compound	symmetry	case	method	remark	result
alpha-SnO	P4/nmm	oxygen vacancy neighboring potassium replacing tin, net charge +1 e	r²SCAN	-	Bader charge of Sn (mean over 2 atoms 3.9 Å from the defect's centre) 1.33 e; Bader charge of O (one atom 4.1 Å from the defect's centre) -1.31 e; Bader charge of Sn (mean over 2 atoms 4.7 Å from the defect's centre) 1.31 e; Bader charge of O (one atom 4.8 Å from the defect's centre) -1.31 e; Bader charge of Sn (mean over 2 atoms 5.4 Å from the defect's centre) 1.31 e; Bader charge of O (one atom 5.9 Å from the defect's centre) -1.31 e
wurtzite GaN	P63mc	Ca on Ga's site next to Ge on Ga's site, charge +1, spin 1/2, about C1 symmetry, nucleus: Ge with 4 N at 1.83 to 1.89 Å, part of the defect, 4.92 Å from the atom with the most spin	PBEsol on HSE06 geometries	-	quadrupole coupling eQVzz/h of ⁷³Ge 15.1 MHz; net spin on the atom (in its Voronoi cell) 0.000 electrons
aqueous oxidation of the Si-P bond of SiH2(OH)-PH2 (a cluster model of phosphorus-doped silicon) by peracetic acid with HF	-	+3 explicit H2O, [preassociated etchant] = 1 M, stepwise oxidation	LC-ωPBE-D3(BJ)/SMD//B3LYP-D4	this method missed its lab check	Gibbs energy of the reactant complex relative to the separated reactants (25 °C) 20.5 kJ/mol; Gibbs energy of the intermediate relative to the separated reactants (adduct, 25 °C) 53.2 kJ/mol; Gibbs energy of the second transition state relative to the separated reactants (P-O forms, Si-P breaks, O-O breaks and 2 H transfers, 25 °C) 100.9 kJ/mol; Gibbs energy of the product complex relative to the separated reactants (25 °C) -422.1 kJ/mol
a-In-Ga-O (cation ratio In:Ga = 1:2)	-	O atom (bonded to 1 In and 1 Ga; 3.13 Å from the defect) at an O vacancy with one H 3.4 Å away (charge +1; as H on metal; the missing O was bonded to 1 In and 3 Ga; the metals nearest to the vacant site are Ga at 1.8 Å, Ga at 2.0 Å, Ga at 2.2 Å, In at 2.7 Å and Ga at 3.3 Å)	LAK on r²SCAN geometries	such values missed their lab check; a learned potential made the glass	quadrupole coupling C_Q of ¹⁷O -6.22 MHz